At the HSE level, monoclinic Rb$_{3}$VBr$_{6}$ (space group P2$_{1}$/c, monoclinic) shows a computed E$_{gap}$ of 2.9 eV. According to r²SCAN, Li2SeO4·H2O (space group P21) has an elastic constant C$_{11}$ of 48.5 GPa, an elastic constant C$_{12}$ of 12.4 GPa, an elastic constant C$_{13}$ of 17.2 GPa, an elastic constant C$_{22}$ of 49.5 GPa, an elastic constant C$_{23}$ of 14.6 GPa and an elastic constant C$_{33}$ of 51.6 GPa. According to r²SCAN+rVV10, rhombohedral Tl$_{4}$Np$_{3}$PuTe$_{8}$ (space group R$\bar{3}$m, rhombohedral) has a Pu magnetic moment of 4.99 μB. At the r²SCAN level, Y8Zn2S (space group C2/m) shows a mean Bader charge on yttrium atoms of 0.77 e, a mean Bader charge on zinc atoms of -2.16 e and a mean Bader charge on sulfur atoms of -1.76 e.